First-principles data

r2SCAN+rVV10 predicts that Pb2LiSbTe4 (P2/m, No. 10) has an energy above hull (E_hull) of 34 meV per atom, a cohesive energy of 3.05 eV atom⁻¹, a volumetric mass density of 7.07 g/cm³ and a SOC-corrected formation energy of -0.429 eV atom⁻¹.
r2SCAN+rVV10 predicts that C11H14ClN3O3S (P-1) has an energy above hull (E_hull) of 223 meV per atom, a cohesive energy of 4.66 eV atom⁻¹ and a volumetric mass density of 1.60 g/cm³.